{"formula": "fluorinated α-Al2O3(0001) with 10.2 F/nm²", "case": "reaction Al* + 3 F* + 3 Hacnac(g) → Al vacancy + Al(acnac)3(g) + 3 HF(g) (acnac = 4-iminopent-2-en-2-olate) at a top Al atom (originally bonded to 3 F and 3 O), reconstructed surface, 1.37 nm² cell", "xc": "ωB97M-V//r²SCAN+rVV10", "remark": "r2SCAN+rVV10 missed its lab check on which materials etch; the surface has many rebuilt forms, and lower ones may exist", "overall reaction energy per atom removed [eV]": 4.16}
{"formula": "hexagonal Ru", "sg": "P6_3/mmc, hexagonal", "case": "Mn_Ru-O_i pair, supercell of 96 sites, pair distance 2.81 Å, 3 shared host neighbours, O with 4 neighbouring Ru", "xc": "r2SCAN", "remark": "the functionals find different magnetic states", "atomic magnetic moment of manganese [μB]": 3.27, "atomic magnetic moment of oxygen [μB]": 0.00}
{"formula": "Ge vacancy near the SiO2/Si0.75Ge0.25(110) interface (Si0.75Ge0.25 strained to Si)", "case": "2.9 Å from interface 1 on the Si0.75Ge0.25 side, at a site with 1 Ge and 3 Si nearest neighbours", "xc": "HSE06", "remark": "one site in one model", "total spin magnetisation in charge state 0 [μB]": 0.00, "shortest Si-Ge distance across the vacancy in charge state 0 [Å]": 2.79}
{"formula": "monoclinic HfO2", "sg": "P2_1/c, monoclinic", "case": "mode I cleavage on (101), baddeleyite-type, setting with a < b < c and β = 100°, cut at an interlayer spacing of 1.10 Å, O termination on both faces", "xc": "HSE06 on r²SCAN geometries", "remark": "not checked against measurements", "work of cleavage into two relaxed (1×1) surfaces [J m⁻²]": 3.40}
{"formula": "polar orthorhombic (Pca21) HfO2 with Y on 6.25% of the cation sites and V on 6.25% of the cation sites", "case": "stress-free, one quasi-random Hf28Y2V2O64 cell, single domain, axis 1 the long one and 3 along the polarization as counted from fluorite", "xc": "HSE06", "remark": "not checked against measurements", "C44 [GPa]": 72, "C55 [GPa]": 47, "C66 [GPa]": 86}
{"formula": "indium gallium oxide (amorphous, 1 In per 2 Ga)", "case": "Ga atom (bonded to 4 O; to 5 O without the defect; 2.61 Å from the defect) at interstitial H (charge -1; as a hydroxyl; nearest metals Ga at 2.4 Å, Ga at 2.5 Å, Ga at 2.6 Å, Ga at 2.6 Å and In at 2.8 Å)", "xc": "LAK on r²SCAN geometries", "remark": "such values missed their lab check; a learned potential made the glass; metals trap two of the electrons, and in HSE06 such forms are almost never as stable as charge +1; includes a lasting rearrangement of the glass", "quadrupole interaction constant C_Q of the ⁷¹Ga nucleus [MHz]": -13.5}
{"formula": "hexagonal GaN", "sg": "P6_3mc, hexagonal", "case": "lattice N atom given an initial recoil energy, wurtzite (B4), 4-fold coordinated by Ga, 192-atom box at 0 K, initial momentum tilted about 3° from [000-1] and 3° from the bond vector toward a neighbor, with the Ga atom 1.9 Å ahead lying 0.1 Å off the recoil axis, one simulation with 74 eV transferred to the struck atom", "xc": "r²SCAN molecular dynamics", "remark": "the pseudopotentials are a few % off in the closest collision", "E_pot(t = 293.17 fs) − E_pot(perfect crystal) [eV]": 35.46, "E_pot(t = 437.86 fs) − E_pot(perfect crystal) [eV]": 25.63, "E_pot(t = 657.65 fs) − E_pot(perfect crystal) [eV]": 19.32}
{"formula": "the aqueous cleavage of the Si-N bond of Si(NHSiH3)2(NH2)-NHSiH3 (a cluster model of silicon nitride) by F⁻ with NH4⁺", "case": "3 further explicit waters, etchant at 1 mol/L, its parts already together, associative path", "xc": "ωB97M-V/SMD//B3LYP-D4", "remark": "this method missed its lab check; probably overstates the barrier, as another protonated group would leave first; ωB97M-V's Si-N barriers are far below those from measured etch rates", "ΔG‡ at 25 °C (maximum rise in G from the reactants or any prior minimum) [kJ/mol]": 57.7, "log10 of the Eyring rate constant per bond (s⁻¹) at 25 °C and 1 M preassociated etchant": 2.7}
{"formula": "NiF2 (110)", "case": "reaction Ni(NH3)2* + 2 F* → Ni vacancy + NiF2(NH3)2(g) at a top Ni atom (originally bonded to 5 F), 1.20 nm² surface cell", "xc": "RPBE//r²SCAN+rVV10", "remark": "not checked against measurements; a structure isn't fully relaxed; another spin state is close in energy", "etch product desorption energy [eV]": 2.03}
{"formula": "reaction Al(C2H5)* → Al* + C2H5* on Al/Cu-terminated θ-CuAl2(101)", "xc": "rev-vdW-DF2", "remark": "this method missed its lab check", "activation barrier relative to the adsorbed reactant [eV]": 0.75}
{"formula": "tetragonal AlGaSb2", "sg": "P-4m2, tetragonal", "case": "vanadium-for-gallium substitution, alloy with an ordered atomic arrangement", "xc": "HSE06", "remark": "this method missed its lab check on levels", "ZPL position for hole capture by a center of charge -1 [eV]": 0.74, "Franck–Condon shift for hole capture at charge -1 [eV]": 0.14, "⟨ħω⟩ (h⁺ capture, initial q = -1) [meV]": 20, "Huang–Rhys factor (lower bound) for hole capture in the -1 charge state": 7.0, "classical barrier for nonradiative hole capture in charge state -1 [eV]": 0.63, "emission peak energy for radiative hole capture in charge state -1 [eV]": 0.60}
{"formula": "NH3-assisted Si-Ge hydrolysis step in aqueous etching of SiGe (modeled by the Si(OH)3-GeH3 cluster)", "case": "3 added explicit waters, c(etchant) = 1 mol/L, associative path instead of the lowest path located", "xc": "LC-ωPBE-D3(BJ)/SMD//B3LYP-D4", "remark": "this method missed its lab check; ωB97M-V's barriers for Ge and SiGe are far above those from measured etch rates", "ΔG‡ at 25 °C (maximum rise in G from the reactants or any prior minimum) [kJ/mol]": 59.8}
{"formula": "orthorhombic IrSi", "sg": "Pnma, orthorhombic", "case": "W_Ir center, chemical potentials bounded by the elemental phases or spontaneous vacancy formation, competing compounds not considered", "xc": "RPBE on r²SCAN geometries", "remark": "not checked against measurements", "solution energy of W under Ir-rich conditions, relative to bulk W [eV]": 1.66, "solution energy of W under Si-rich conditions, relative to bulk W [eV]": 0.33}
{"formula": "a-Hf2Si2O5N2", "case": "reaction Si-O + H2 → Si-H + H-O of one molecule with one Si-O bond, lowest among the bonds of this kind examined", "xc": "r²SCAN+rVV10", "remark": "barely checked against measurements; a learned potential made the glass; probably about 0.2 eV too low, to judge by coupled cluster on molecules; the search is unsure in glasses with a metal; the attacked bond doesn't fully break; a higher saddle may lie on the way", "transition state energy ETS (referenced to the free gas and pristine glass) [eV]": 1.26}
{"formula": "the aqueous oxidation of the Si-Ge bond of SiH2(GeH3)-GeH3 (a cluster model of SiGe) by H2O2", "case": "2 further explicit waters, etchant at 1 mol/L, multistep oxidation", "xc": "ωB97M-V/C-PCM//B3LYP-D4", "remark": "this method missed its lab check; the change with temperature is unreliable; ωB97M-V's barriers for Ge and SiGe are far above those from measured etch rates", "common logarithm of the transition-state theory (TST) rate per bond per second in 1 molar etchant at 80 °C": -8.5}
{"formula": "the reaction Si3H8* → SiH3SiH2SiH2* + H* on Ni-terminated δ-Ni2Si(100) (axes b < a < c) precovered with 13.4 Si per nm²", "case": "1.05 nm² cell", "xc": "RPBE//rev-vdW-DF2", "remark": "the surface itself rearranges; the reactant is unbound in this method, so this means little", "activation barrier relative to the adsorbed reactant [eV]": 0.64}
{"formula": "freestanding (100)-oriented rutile GeO2 (P42/mnm) film 6 cation layers thick", "case": "(2×2) surface cell of 51 Å², 3 HF adsorbed per side", "xc": "r²SCAN+rVV10", "remark": "not checked against measurements; sensitive to the arrangement of H; the k-mesh can miss a band edge", "EA (bulk band edge, higher-vacuum-level surface) [eV]": 5.98, "χ (bulk CBM, lower-E_vac side) [eV]": 5.46}
{"formula": "the gas-phase ligand exchange AlH(C2H5)2 + BH3 → AlH2(C2H5) + BH2CH2CH3", "xc": "ωB97X-D3(BJ)", "internuclear separation of the reacting Al–C bond in the first reactant [Å]": 1.96, "Al–C Mayer bond order in the first reactant (reacting bond)": 1.03, "Hirshfeld charge q_Al in reactant 1 [e]": 0.54, "separation between the B and H atoms of the second reactant's reacting bond [Å]": 1.20, "MBO of the reacting B–H bond in reactant 2": 0.98, "Hirshfeld atomic charge q(B) in the second reactant [e]": 0.18}
{"formula": "aqueous cleavage of the In-O bond of In(OH)2(H2O)-OZn(OH)(H2O)2 (a cluster model of an oxide of In, Ga, Zn or Sn, such as IGZO or ITO) by water", "case": "hydrolysis pathway, in pure water, 3 extra water molecules treated explicitly", "xc": "PBE0-D3(BJ)/SMD//B3LYP-D4", "remark": "this method missed its lab check; includes the metal's uptake of water; the metal may hold too few waters; forms with a further bridge, which can be much lower, were left out", "activation free energy ΔG‡ for breaking the In-O bond at 25 °C (referenced to infinitely separated reactants) [kJ/mol]": 27.6, "relative Gibbs energy of the post-reaction complex (25 °C, separated reactants as zero) [kJ/mol]": 4.0}
{"formula": "(101)-oriented alpha-cristobalite SiO2 with 4.9 Q3 Si-OH surface sites per nm²", "case": "band of the bend of OH bonded to Hf and Si (one mode per cell) at the reacting site after the step Hf-O-H* + GaMe3 → Hf-O-GaMe2* + CH4 (earlier: HfCl4 binds at O-H and loses Cl as HCl, then H2O replaces the grafted group's Cl with OH, releasing HCl (three times)), cell area 1.6 nm²", "xc": "r²SCAN+rVV10", "remark": "not checked against measurements; the product may have lower forms", "IIR per cell (E ⊥ surface) [km/mol]": 16}
{"formula": "amorphous InGaZnO4 with 6.9 OH per nm²", "case": "band of the twist of SiH2 bonded to N and O (mixed with the C-C stretch of CH3 bonded to C; one mode per cell) at the reacting site before the step O-SiH2(NHtBu)* + H2O → O-SiH2(OH)* + tBuNH2 (earlier: SiH2(NHtBu)2 binds at O-H and loses NHtBu as tBuNH2), 1.2 nm² cell", "xc": "r²SCAN+rVV10", "remark": "not checked against measurements; one small patch, and a learned potential made the glass", "IIR per cell (E ⊥ surface) [km/mol]": 0.5}
{"formula": "orthorhombic Si2Ti", "sg": "Cmcm, orthorhombic", "case": "bound He–vacancy pair, with the vacancy on the Ti site,, nearest neighbors of He: 10 Si", "xc": "r²SCAN+rVV10 on rescaled r²SCAN geometries", "remark": "not checked against measurements", "binding energy Eb between the vacancy and the He interstitial (zero-point vibrations omitted, positive if binding is favourable) [eV]": 2.98, "zero-point-corrected vacancy binding energy E_bind of interstitial He (ZPE from r2SCAN, positive when binding is favorable) [eV]": 3.02}
{"formula": "Co(Me-amd)2 adsorbed on Co/Si-terminated CoSi(100) precovered with 10.2 H per nm²", "case": "1.56 nm² cell, Me-amd: N,N'-dimethylacetamidinate", "xc": "r²SCAN+rVV10//rev-vdW-DF2", "remark": "the same calculation in rev-vdW-DF2 missed its lab check on clean surfaces; the energy of spin polarization is rev-vdW-DF2's; the slab's lower magnetic state isn't used; may be bound too weakly, as this method favours another spin", "E_ads (negative if bound) [eV]": -3.24, "E_ads − E_ads(clean surface), positive if weaker [eV]": 1.73}
{"formula": "hexagonal La2O3", "sg": "P-3m1, trigonal", "case": "Sn_La center, overall spin moment 0 μB when the defect charge is +1, 1 μB when it is 0, metastable arrangement when it is 0", "xc": "DD-r²SCAN", "remark": "one charge is never the lowest (negative U)", "generalized coordinate change ΔQ, charge states +1/0 [amu^½ Å]": 7.43, "max. atomic displacement, +1/0 [Å]": 0.72}
{"formula": "Si(111) with one H on each top Si atom", "case": "etch step (*Si)3SiI + I(g) → (*Si)2SiI2 + *Si• (I• breaking the Si-Si back bond), 1.15 nm² surface cell", "xc": "HSE06-D3(BJ)//r²SCAN+rVV10 with a CCSD(T) cluster correction", "remark": "not checked against measurements; without the halogen atom's spin-orbit coupling", "E_ads before reaction (negative = bound) [eV]": -0.32}
{"formula": "bare Pd(111)", "case": "C atom (in C2H5Ga; bonded to 3 H and C) of reacted GaEt3 (split into C2H5Ga (on Pd) and 2 × C2H5 (on Pd)), coverage 0.95 per nm²", "xc": "RPBE ΔSCF on r²SCAN+rVV10 geometries", "remark": "not checked against measurements; other products may be lower; a charge-transfer final state, so the main line may lie higher", "C 1s core-level shift vs. C bonded to 3 H and C in gaseous TEGa (adsorbate-free surface work function added) [eV]": -0.44}
{"formula": "amorphous Ga-Zn oxide (Ga:Zn = 1:2)", "case": "Zn atom (bonded to 4 O at 1.89 to 2.03 Å), defect-free, quenched sample 6", "xc": "r²SCAN with semicore states", "remark": "such values missed their lab check; a learned potential made the glass", "⁶⁷Zn C_Q [MHz]": 19.4}
{"formula": "amorphous In-Ga oxide (In:Ga = 2:1)", "case": "Ga atom (neighbours O at 1.82, 1.82, 1.89 and 1.89 Å; nearest metal In at 3.14 Å; 2.32 Å from the defect) at interstitial H (charge +1; as a hydroxyl; nearest metals Ga at 2.3 Å, In at 2.4 Å, Ga at 2.6 Å, In at 3.0 Å and In at 3.4 Å)", "xc": "LAK ΔSCF on r²SCAN geometries", "remark": "not checked against measurements; a learned potential made the glass; without the cell's charged background, about 0.2 eV higher per unit of positive charge", "gallium 2p core-level binding energy minus its mean value in the film without defects [eV]": 0.12}
{"formula": "rock-salt PbSe", "sg": "Fm-3m", "case": "Gd on Pb's site", "xc": "HSE06", "minimum Gd–Se interatomic distance in charge state +1 [Å]": 2.93, "displacement of Gd from the lattice site in charge state +1 [Å]": 0.01}
{"formula": "reaction MoH2(EtCp)2* → MoH2(cyclo[C(CHCH3)CHCHCHCH])(EtCp)* + H* on Mo(110) precovered with 9.1 NH per nm²", "case": "surface cell area 1.75 nm²", "xc": "harmonic transition-state theory on optB88-vdW//rev-vdW-DF2", "remark": "the same calculation in rev-vdW-DF2 missed its lab check on clean surfaces' barriers; the layer has a lower arrangement that the search missed; the layer rearranges into a higher form than its reference, and a lower one may exist; may be too fast, as any rise to the separated fragments isn't counted", "log10 of the reactive sticking coefficient at 300 °C, neglecting site blocking by the layer": 0.0}
{"formula": "hexagonal OZn", "sg": "P6_3mc, hexagonal", "case": "wurtzite-type, under isotropic tension", "xc": "r2SCAN", "d(Zn–O) of the most stretched bond at mean linear strain ε = 0% [Å]": 1.982, "d(Zn–O) of the most stretched bond at mean linear strain ε = 0.8% [Å]": 1.998, "d(Zn–O) of the most stretched bond at mean linear strain ε = 2% [Å]": 2.021, "d(Zn–O) of the most stretched bond at mean linear strain ε = 4% [Å]": 2.061, "d(Zn–O) of the most stretched bond at mean linear strain ε = 6% [Å]": 2.100, "d(Zn–O) of the most stretched bond at mean linear strain ε = 8% [Å]": 2.140}
{"formula": "bare Ge(100) p(2x2) slab with tilted dimers", "case": "one impact of a neutral 25 eV Ar atom, θi = 0°, b = 1.00 Å from Ge at −1.6 Å and 1.57 Å from Ge at −3.0 Å relative to the top, T_slab = 0 K", "xc": "RPBE on r²SCAN geometries", "remark": "not checked against measurements; not converged with the k-mesh; one trajectory, not a mean", "energy of the relaxed post-impact slab and all outgoing species at rest, relative to the initial slab plus the isolated projectile [eV]": 3.37}